Calculated properties

| Crystal | Symmetry | System | Method | Remark | Result |
|---|---|---|---|---|---|
| Al5Cu2NiCo2 | No. 8 | - | PBEsol | - | density of states within about 0.2 eV of the Fermi energy 0.543 states/eV per atom |
| B4N2PSb | No. 8 | (100) biaxial strain, ε = -1% | r2SCAN-L | - | density of states within about 0.2 eV of the Fermi energy 0.125 states/eV per atom |
| InFe | No. 191 | uud state | r²SCAN | - | density of states within about 0.2 eV of the Fermi energy 0.604 states/eV per atom; spin polarisation in the vicinity of the Fermi level 18.54 %; largest on-site spin moment 2.727 Bohr magnetons |
| ReCoY2CSi2 | No. 8 | same cell size and shape as Y2CoMnCSi2 | r²SCAN | - | density of states within about 0.2 eV of the Fermi energy 0.404 states/eV per atom |
| IrLa4SeS2 | No. 10 | [001] axis strained uniaxially by +2.4% | r²SCAN | - | density of states within about 0.2 eV of the Fermi energy 0.662 states/eV per atom; strain energy 3.505 meV/atom; uniaxial tensile stress (negative in compression) 1.831 GPa |
| Al2Co5Ni | I4/mmm | - | BEEF-vdW | - | density of states within about 0.2 eV of the Fermi energy 1.338 states/eV per atom; spin polarisation in the vicinity of the Fermi level -83.90 %; largest on-site spin moment 1.383 Bohr magnetons |
| VRuCoNi | Pmmm | - | PBEsol+SOC | - | density of states within about 0.2 eV of the Fermi energy 0.944 states/eV per atom; largest on-site spin moment 0.792 Bohr magnetons; largest single-atom μ_orb (magnitude) 0.042 Bohr magnetons |
| TiNi4Al5 | P4/mmm | - | optB88-vdW | - | density of states within about 0.2 eV of the Fermi energy 0.494 states/eV per atom |
| W3B4 | Immm | - | r²SCAN | - | density of states within about 0.2 eV of the Fermi energy 0.359 states/eV per atom |
| Bi2Tl2Ca | No. 63 | - | r²SCAN | doubtful: it relaxed to a cell whose proportions differ from the given one's by over 8% | density of states within about 0.2 eV of the Fermi energy 0.432 states/eV per atom; relative energy E_rel (reference: P63/mmc structure) -66.93 meV/atom |
| ZrNiGe4 | P4/mmm | +1% biaxial strain in the (001) plane | AM05 | - | density of states within about 0.2 eV of the Fermi energy 0.455 states/eV per atom |
| ZnTe | No. 194 | - | rSCAN | - | density of states within about 0.2 eV of the Fermi energy 0.269 states/eV per atom; mean Fermi velocity ⟨v_F⟩ 4.954 10⁵ m/s |